β-Si3N4(0001) (OH: 6.0 nm⁻², NH: 6.0 nm⁻²), etch step (*N)2(*NH)SiF + HF(g) + H2O(g) → (*N)2SiF2···*NH2 + H2O(g) (HF adding across the Si-N back bond (to *NH), with H2O as the proton's relay), cell area 1.50 nm²
functional: r²SCAN+rVV10
remark: the surface is metastable, as it has a lower form
Si-F distance at the transition state (a bond that the reaction forms): 1.75 Å
O-H distance at the transition state (a bond that the reaction forms): 0.99 Å
N-H distance at the transition state (a bond that the reaction forms): 1.48 Å
fluorine–hydrogen separation in the transition state for the bond that breaks: 1.74 Å
oxygen–hydrogen separation in the transition state for the bond that breaks: 1.13 Å
lower limit of the transition-state imaginary vibrational frequency: 488 cm^-1

α-cristobalite SiO2(101) with 2.4 OSiMe3 and 2.4 OH per nm², etch step (*O)Si(CH3)3 + HF(g) → *OH + SiF(CH3)3(g) (HF breaking the last Si-O back bond), 1.63 nm² cell
functional: r²SCAN+rVV10
r(Si-F) at the TS, bond formed: 2.01 Å
r(O-H) at the TS, bond formed: 0.99 Å
interatomic F-H distance in the activated complex (bond cleaved by the reaction): 1.64 Å
interatomic Si-O distance in the activated complex (bond cleaved by the reaction): 1.92 Å
lower limit of the imaginary vibrational frequency at the transition state: 199 cm^-1